Simulation summary

c-Si, complex of nickel in an interstitial position and bismuth on a lattice site, spin-polarized, total moment 0 μB at charge state +1 and 1 μB at charge state 0 / HSE06 + one-dimensional multiphonon theory (remark: the pair isn't bound at some charges; other routes probably dominate; such values missed their lab check badly, and real capture can be far faster) / direct multiphonon capture cross-section at 300 K (electron capture at charge +1) 1.8e-14 cm² / direct multiphonon capture cross-section at 150 K (electron capture at charge +1) 2.2e-14 cm² / direct multiphonon capture cross-section at 450 K (electron capture at charge +1) 1.8e-14 cm² / direct multiphonon capture coefficient at 300 K (electron capture at charge +1) 3.7e-07 cm³/s / activation energy of the capture cross-section near 300 K (electron capture at charge +1) 0.00 eV
hydroxylated anatase TiO2(001) surface with a terminal OH density of 4.7 nm⁻², reaction O-H* + MgCp2 → O-Mg(C5H5)* + CpH (first ligand exchange), slab model with a 1.28 nm² lateral cell / RPBE//r²SCAN+rVV10 (remark: r2SCAN+rVV10 missed its lab check on barriers; the path ends above the lowest product, and the step's own rise may be far lower) / overall barrier (largest rise from any state to a later one, desorption included) 0.77 eV
a single Au adatom on Mo(110) under 3% of biaxial compression / RPBE (remark: not checked against measurements) / hopping diffusion barrier in the easiest direction 0.170 eV
monoclinic InGaZnO4 [P2/m], complex of a zinc vacancy and tin replacing gallium, cation-ordered structure, total magnetic moment 1 μB for q = 0 and 0 μB for q = -1 / HISS (remark: one charge is never the lowest (negative U)) / mass-weighted displacement ΔQ between the charge states (0/-1) 2.85 amu^½ Å / largest displacement of an atom between the charge states (0/-1) 0.12 Å
amorphous In-Ga oxide (In:Ga = 3:1), O atom (bonded to 3 In; 3.92 Å from the defect) at interstitial H (charge +1; as a hydroxyl; nearest metals In at 2.5 Å, In at 2.7 Å, In at 2.9 Å, In at 3.2 Å and In at 3.3 Å) / HSE06 on r²SCAN geometries (remark: such values missed their lab check; a learned potential made the glass) / quadrupole coupling C_Q of ¹⁷O 6.80 MHz
a-InZnO (In:Zn = 5:1), In atom (bonded to 6 O at 2.13 to 2.30 Å), sample 5, generated by quenching, no defect introduced / DFT (r2SCAN) (remark: such values missed their lab check, which had only other elements; a learned potential made the glass) / quadrupole coupling C_Q of ¹¹⁵In 144 MHz / field-gradient asymmetry η 0.33
a-La2Si2O7, reaction Si-O + CH3OH → Si-OCH3 + H-O of one molecule with one Si-O bond, one representative site: d(Si–O) = 1.64 Å, attacked Si neighbors 4 O, leaving O neighbors 1 Si + 2 La, ∠Si–O–X = 86°, 165° from this bond / r²SCAN+rVV10 (remark: this method missed its lab check on reaction energies; a learned potential made the glass; other bonds change too; the search is unsure in glasses with a metal; the molecule splits at another bond first) / free energy of reaction (each gas at 1 bar, 25 °C) 1.57 eV / free energy of reaction (each gas at 1 bar, 400 °C) 2.33 eV / free energy of reaction (each gas at 1 bar, 900 °C) 3.29 eV
amorphous In-Zn oxide (In:Zn = 1:3), Zn atom (bonded to 4 O; 3.40 Å from the defect) at an O vacancy holding one H (charge +1; as H on metal; the missing O was bonded to 1 In and 3 Zn; nearest metals In at 1.8 Å, Zn at 2.1 Å, Zn at 2.2 Å, Zn at 2.2 Å and In at 3.3 Å) / DFT (r2SCAN) (remark: not checked against measurements; a learned potential made the glass; without the cell's charged background, about 0.2 eV higher per unit of positive charge; with the core hole its sign may differ) / initial-state Zn 1s binding-energy shift (relative to its element's mean in the defect-free film) -0.01 eV / initial-state Zn 1s binding-energy shift (relative to the same atom without the defect) 0.16 eV
In-Ga-Zn oxide (amorphous, 2:1:3 metal atomic ratio), O atom (bonded to 1 In, 1 Ga and 1 Zn; 2.89 Å from the defect) at an O vacancy holding one H (charge -1; as H on metal; the missing O was bonded to 2 In, 1 Ga and 1 Zn; nearest metals In at 1.8 Å, In at 2.2 Å, Ga at 2.4 Å, Zn at 2.8 Å and Zn at 3.4 Å) / DFT (r2SCAN) (remark: not checked against measurements; a learned potential made the glass; it may ionize in a larger cell; metals trap two of the electrons, and in HSE06 such forms are almost never as stable as charge +1; includes a lasting rearrangement of the glass; without the cell's charged background, about 0.2 eV higher per unit of positive charge; with the core hole its sign may differ) / initial-state O 1s binding-energy shift (relative to its element's mean in the defect-free film) -0.10 eV / initial-state O 1s binding-energy shift (relative to the same atom without the defect) -0.25 eV
the reaction CH3CH2I* → CH3CHI* + H* on Ru(0001) precovered with 2.0 CH2CHCHCH2 per nm², 1.02 nm² cell / RPBE//rev-vdW-DF2 (remark: any barrier to entering the layer is left out; only an estimate, as no saddle converged; further bonds break past the saddle; the top lies below the separated reactants or products) / energy of the transition state relative to the gas-phase reactant 0.73 eV
β-Ga2O3, lithium replacing gallium, charge +1, spin 3/2, on the Ga site with 4 O at a mean 1.84 Å, about Cs symmetry, nucleus: O with 2 Ga at 1.89 to 2.01 Å and 1 Li at 1.92 Å, 2.98 Å from the atom with the most spin, mean of 2 alike / hybrid DFT (HSE06) (remark: the ground state is unsure) / isotropic ¹⁷O hyperfine coupling a -20.3 MHz / axial ¹⁷O hyperfine coupling b (A∥ = a + 2b) -41.5 MHz / quadrupole coupling eQVzz/h of ¹⁷O -12.2 MHz / field-gradient asymmetry η 0.52 / net spin on the atom (in its Voronoi cell) 0.816 electrons / net s spin on the atom (in its PAW sphere) 0.013 electrons
the reaction SiH2I2* → SiH2I* + I* on Si-terminated tetragonal MoSi2(112) precovered with 8.1 Cl per nm², 1.24 nm² cell / r²SCAN+rVV10//rev-vdW-DF2 (remark: the same calculation in rev-vdW-DF2 missed its lab check on clean surfaces' barriers; the surface itself rearranges; the layer has a lower arrangement that the search missed; the layer rearranges into a higher form than its reference, and a lower one may exist; may include a further rebuilding of the surface; the barrier may be too low, as DFT didn't follow the whole path) / activation barrier from the adsorbed reactant 2.43 eV
HfZrO4 [P-1], manganese in an interstitial position, atomically ordered alloy / hybrid DFT (HSE06) (remark: a lower state may be missing; a charge may not be stable; this method missed its lab check) / highest stable charge 4 e
hydroxylated monoclinic HfO2(-111), with 2.3 terminal OH and 2.3 bridging OH per nm², reaction O-H* + VOCl3 → O-VOCl2* + HCl (first ligand exchange), 1.31 nm² cell / HSE06-D3(BJ)//r²SCAN+rVV10 (remark: not checked against measurements) / adsorption energy before reaction (negative if bound) -1.86 eV / reaction energy (from the separated reactants to the separated products) -1.23 eV / reaction energy (from the separated reactants to the separated products, at the best site found) -2.00 eV
metathesis reaction ReF6 + AlI3 → ReF5I + AlFI2 in the gas phase / ωB97X-D3(BJ) / transition-state entropy at 298 K and 1 bar (relative to the separated reactants, doublet path, step 1 of 2) -173.0 J/(mol K) / zero-point contribution to the transition-state enthalpy (relative to the separated reactants, doublet path, step 1 of 2) 5.8 kJ/mol
P-4m2 Si3Ge doped with 1.5×10²¹ cm⁻³ Tl (4.17% of the Si sites), ordered alloy, periodic neutral dopants, site beside 2 Si and 2 Ge, undoped r2SCAN lattice, site symmetry mm2, no SOC / TASK on r²SCAN geometries (remark: not checked against measurements; another form is close in energy, and other methods may prefer it; the band is ill-defined at some k-points; the mass is rough, as the band is strongly mixed) / band velocity relative to the undoped band's (corrected for the array's band folding, at the Fermi surface) 0.97